Calculated properties

InGaAs2 [P-4m2] was studied in r2SCAN+D3(BJ)-ATM, where its V/N equals 25.2 Å³/atom.